A neutral vacancy on the K sublattice (V_{K}) (12-fold site) in K3BiAs6Se12 (space group #147) (44-atom cell, from the pure elements) was studied in PET-OMat-S+D3(BJ) (machine-learned potential), where its formation energy equals 3.04 eV.

Within PET-MAD-S 1.6+D3(BJ) (machine-learned potential), a neutral vacancy on the S sublattice (V_{S}) (site 1 of 2) in ordered CdS0.5Se0.5 (space group #24) (32-atom cell, from the pure elements) is found to have a formation energy of 3.15 eV.

A neutral O interstitial defect (O_{i}) in TiNb2Al9 (space group #69) (36-atom cell, from the pure elements) was studied in OFR2 (remark: doubtful: it includes the strain energy of another functional's geometry), where its formation energy equals -1.94 eV.

Neutral antisite Sn on the Ag sublattice (Sn_{Ag}) in MgAgSn (space group #216) (24-atom cell, from the pure elements) was studied in DFT-HSE06 (remark: doubtful: it includes the strain energy of another functional's geometry), where its formation energy equals 0.35 eV.

A neutral N interstitial defect (N_{i}) in In7Te (space group #225) (32-atom cell, Te-rich) was studied in r²SCAN+SOC (remark: doubtful: it includes the strain energy of another functional's geometry), where its formation energy equals 1.26 eV.

Within DFT (LDA), a neutral vacancy on the Si sublattice (V_{Si}) in SnGe10Si (space group #156) (48-atom cell, from the pure elements) (remark: doubtful: it includes the strain energy of another functional's geometry) is found to have a formation energy of 2.36 eV.

A neutral Te vacancy (site 2 of 6) in MgCd2Zn3Te6 (space group Pm) (24-atom cell, from the pure elements) was studied in r²SCAN+SOC (remark: doubtful: it includes the strain energy of another functional's geometry), where its formation energy equals 3.32 eV.

Within SevenNet-0 (machine-learned potential), a neutral vacancy on the Zn sublattice (V_{Zn}) in Cd2Zn2S3Se (space group #38) (32-atom cell, from the pure elements) is found to have a formation energy of 2.99 eV.

A neutral Sc vacancy in MgSc2ZrO (space group P4/mmm) (40-atom cell, from the pure elements) was studied in DFT-PBEsol, where its formation energy equals 2.04 eV.

A neutral vacancy on the P sublattice (V_{P}) (site 3 of 6) in Ga2AlP3 (space group #8) (36-atom cell, from the pure elements) was studied in DFT-HSE06 (remark: doubtful: it includes the strain energy of another functional's geometry), where its formation energy equals 4.09 eV.

A neutral Nb vacancy in a sheet of NbMoSe4 (36-atom cell, from the pure elements) was studied in DFT-r2SCAN, where its formation energy equals 5.60 eV.

Within BLYP, a neutral vacancy on the C sublattice (V_{C}) in high-pressure hexagonal lithium carbonate (36-atom cell, from the pure elements) (remark: doubtful: it includes the strain energy of another functional's geometry) is found to have a formation energy of 6.01 eV.

A neutral vacancy on the Al sublattice (V_{Al}) in Ru2PtCuAl2 (space group #65) (24-atom cell, from the pure elements) was studied in DFT-PBEsol, where its formation energy equals 4.11 eV.

Within SG4, a neutral Sn interstitial in Sn5Ge5Si6 (space group P3m1) (48-atom cell, from the pure elements) (remark: doubtful: it includes the strain energy of another functional's geometry) is found to have a formation energy of 0.71 eV.

Within optB88-vdW, neutral antisite Nb on the Pd sublattice (Nb_{Pd}) (site 3 of 4) in YNb2Pd9 (space group #123) (24-atom cell, from the pure elements) (remark: doubtful: it includes the strain energy of another functional's geometry) is found to have a formation energy of 0.06 eV.

Within DFT-r2SCAN, a neutral native Sn interstitial (Sn_{i}) in ZnIn2SnO6 (space group #146) (40-atom cell, from the pure elements) (remark: doubtful) is found to have a formation energy of 6.35 eV.

A neutral Cd vacancy (site 1 of 3) in Mg2Cd3HgTe6 (space group P3m1) (36-atom cell, from the pure elements) was studied in BEEF-vdW, where its formation energy equals 2.46 eV.

Neutral antisite Zn on the Pt sublattice (Zn_{Pt}) (site 1 of 3) in Pt5Zn3 (space group #65) (32-atom cell, Pt-rich) was studied in DFT-r2SCAN, where its formation energy equals 0.38 eV.

A neutral vacancy on the Sr sublattice (V_{Sr}) in ordered Ba0.5Sr0.5Ge (space group #26) (32-atom cell, from the pure elements) was studied in r²SCAN+SOC (remark: doubtful: it includes the strain energy of another functional's geometry), where its formation energy equals 1.93 eV.

Neutral antisite As on the Ga sublattice (As_{Ga}) (site 1 of 2) in In3Ga2AlAs6 (space group #6) (24-atom cell, from the pure elements) was studied in DFT-PBEsol, where its formation energy equals 1.66 eV.

Within SevenNet-l3i5 (machine-learned potential), a neutral vacancy on the Ge sublattice (V_{Ge}) (site 2 of 8) in ordered Sn0.4375Si0.0625Ge0.5 (space group #1) (32-atom cell, from the pure elements) is found to have a formation energy of 0.55 eV.

Within SCAN+rVV10, a neutral P vacancy (site 2 of 2) in GaAl5N4P2 (space group Cm) (24-atom cell, from the pure elements) (remark: doubtful: it includes the strain energy of another functional's geometry) is found to have a formation energy of 2.92 eV.

Within PET-OMat-S (machine-learned potential), a neutral vacancy on the Si sublattice (V_{Si}) in Lu5Si3 (space group #193) (32-atom cell, Lu-rich) is found to have a formation energy of 0.99 eV.

Within MACE-MPA-0 (machine-learned potential), a neutral Co-on-Nb antisite in NbCoTe2 (space group P3m1) (36-atom cell, from the pure elements) (remark: doubtful: it includes the strain energy of another functional's geometry) is found to have a formation energy of 1.10 eV.